Computed values

Crystal & Space group & System & Functional & Density of electronic states g(E) within roughly 0.2 eV on either side of the Fermi level [states/eV per atom] & Electron spin polarization in an energy window around E$_F$ [%] & Maximum atom-resolved spin moment [μB] & Energy relative to the unstrained structure [meV per atom] & Longitudinal stress in uniaxial tension (+) or compression (−) [GPa] \\
\hline
ErIrSi$_3$ & I4mm, No. 107 & +1.6% uniaxial strain along [001], other dimensions held & PBEsol & 1.617 & -84.77 & 2.465 & 3.025 & 3.737 \\